Compound; Symmetry; Case; Theory; Remark; Principal component of A(¹⁷⁷Hf) with the smallest absolute value [MHz]; ¹⁷⁷Hf principal hyperfine coupling constant (middle by magnitude) [MHz]; ¹⁷⁷Hf A-tensor eigenvalue of largest magnitude [MHz]
monoclinic hafnia; P2₁/c, #14; Ti–O complex (Ti(Hf)–Oᵢ), charge -1, spin 1/2, about C1 symmetry, nucleus: Hf with 8 O at 2.06 to 2.31 Å, 2.18 Å from the atom with the most spin; hybrid DFT (HSE06); "this charge is never the stable one; the isotropic part lacks core polarization"; -19.4; -20.3; -22.0